DFT results

- InGaZnO4 with an amorphous structure, O atom (bonded to 2 In, 1 Ga and 1 Zn; 3.77 Å from the defect) at an O vacancy (charge +2; the missing O was bonded to 2 In, 1 Ga and 1 Zn; nearest metals In at 2.3 Å, Zn at 2.4 Å, In at 2.5 Å, Ga at 2.8 Å and Zn at 3.3 Å): LAK on r²SCAN geometries (remark: such values missed their lab check; a learned potential made the glass) ¹⁷O QCC (C_Q) 1.30 MHz
- amorphous gallium zinc oxide with an atomic Ga:Zn ratio of 1:5, O atom (bonded to 3 Zn; 3.82 Å from the defect) at an O vacancy holding two H (charge 0; as two H on metals; the missing O was bonded to 2 Ga and 1 Zn; nearest metals Ga at 1.7 Å, Zn at 1.9 Å, Ga at 2.9 Å, Zn at 3.4 Å and Zn at 3.6 Å): r2SCAN (remark: such values missed their lab check; a learned potential made the glass; includes a lasting rearrangement of the glass) ¹⁷O QCC (C_Q) 5.11 MHz, electric field gradient asymmetry parameter 0.33
- amorphous Ga2O3, O atom (bonded to 4 Ga; to 3 Ga without the defect; 3.51 Å from the defect) at interstitial H (charge -1; as H on metal; nearest metals Ga at 1.6 Å, Ga at 2.3 Å, Ga at 2.6 Å, Ga at 2.7 Å and Ga at 3.1 Å): r2SCAN (remark: such values missed their lab check; a learned potential made the glass; usually not the lowest form at this charge; includes a lasting rearrangement of the glass; the sign means little, as η is near 1) ¹⁷O QCC (C_Q) -3.19 MHz, electric field gradient asymmetry parameter 0.95
- amorphous multicomponent oxide with In, Ga and Zn cations in a mole ratio of 5:1:6, O atom (bonded to 3 In and 1 Zn; to 3 In without the defect; 3.92 Å from the defect) at interstitial H (charge -1; as a hydroxyl; nearest metals Zn at 2.4 Å, Zn at 2.5 Å, In at 2.7 Å, Zn at 2.9 Å and Zn at 3.3 Å): r2SCAN (remark: such values missed their lab check; a learned potential made the glass; it may ionize in a larger cell; metals trap two of the electrons, and in HSE06 such forms are almost never as stable as charge +1) ¹⁷O QCC (C_Q) 2.14 MHz, electric field gradient asymmetry parameter 0.76
- amorphous indium zinc oxide with an atomic In:Zn ratio of 1:3, O atom (bonded to 1 In and 3 Zn; 2.95 Å from the defect) at an O vacancy holding one H (charge +1; as H on metal; the missing O was bonded to 1 In and 3 Zn; nearest metals Zn at 1.7 Å, In at 2.1 Å, Zn at 2.2 Å, Zn at 2.5 Å and Zn at 3.1 Å): HSE06 on r²SCAN geometries (remark: such values missed their lab check; a learned potential made the glass) ¹⁷O QCC (C_Q) 5.47 MHz
- amorphous In2O3, O atom (bonded to 3 In; 2.87 Å from the defect) at interstitial H (charge -1; as H on metal; nearest metals In at 1.8 Å, In at 2.0 Å, In at 2.5 Å, In at 3.3 Å and In at 3.7 Å): r2SCAN (remark: such values missed their lab check; a learned potential made the glass; usually not the lowest form at this charge) ¹⁷O QCC (C_Q) 5.41 MHz, electric field gradient asymmetry parameter 0.24
- amorphous multicomponent oxide with In, Ga and Zn cations in a mole ratio of 2:1:1, O atom (bonded to 2 In, 1 Ga and 1 Zn at 1.86 to 2.46 Å), undefected host, quenched structure no. 7: r²SCAN with semicore states (remark: such values missed their lab check; a learned potential made the glass) ¹⁷O QCC (C_Q) -4.56 MHz
- amorphous indium gallium oxide with an atomic In:Ga ratio of 1:1, O atom (bonded to 3 In and 1 Ga at 1.85 to 2.42 Å), undefected host, quenched structure no. 3: LAK on r²SCAN geometries (remark: such values missed their lab check; a learned potential made the glass) ¹⁷O QCC (C_Q) 2.78 MHz
- amorphous multicomponent oxide with In, Ga and Zn cations in a mole ratio of 2:1:3, O atom (bonded to 1 In and 3 Zn; to 1 In, 1 Ga and 2 Zn without the defect; 1.92 Å from the defect) at an O vacancy holding two H (charge +2; as one H on metal and a hydroxyl; the missing O was bonded to 1 In and 3 Zn; nearest metals Zn at 1.7 Å, Zn at 2.2 Å, Zn at 2.2 Å, In at 2.5 Å and Zn at 3.0 Å): HSE06 on r²SCAN geometries (remark: such values missed their lab check; a learned potential made the glass) ¹⁷O QCC (C_Q) 1.65 MHz
- amorphous multicomponent oxide with In, Ga and Zn cations in a mole ratio of 4:2:3, O atom (bonded to 2 In and 1 Ga; 3.62 Å from the defect) at interstitial H (charge +1; as a hydroxyl; nearest metals Zn at 2.2 Å, Zn at 2.6 Å, In at 2.6 Å, In at 2.7 Å and In at 2.8 Å): LAK on r²SCAN geometries (remark: such values missed their lab check; a learned potential made the glass) ¹⁷O QCC (C_Q) 5.57 MHz
- amorphous multicomponent oxide with In, Ga and Zn cations in a mole ratio of 5:1:3, O atom (bonded to 2 In and 2 Zn; 2.92 Å from the defect) at interstitial H (charge -1; as H on metal; nearest metals In at 1.8 Å, In at 2.3 Å, In at 2.4 Å, Zn at 2.7 Å and In at 3.4 Å): LAK on r²SCAN geometries (remark: such values missed their lab check; a learned potential made the glass; usually not the lowest form at this charge; includes a lasting rearrangement of the glass) ¹⁷O QCC (C_Q) 1.51 MHz
- amorphous In-Ga-Zn oxide (In:Ga:Zn = 10:1:1), O atom (bonded to 3 In and 1 Zn; 3.63 Å from the defect) at interstitial H (charge -1; as a hydroxyl; nearest metals In at 2.5 Å, In at 2.8 Å, In at 2.8 Å, Ga at 2.8 Å and Zn at 2.9 Å): r2SCAN (remark: such values missed their lab check; a learned potential made the glass; it may ionize in a larger cell; metals trap two of the electrons, and in HSE06 such forms are almost never as stable as charge +1; includes a lasting rearrangement of the glass) ¹⁷O QCC (C_Q) 2.19 MHz, electric field gradient asymmetry parameter 0.34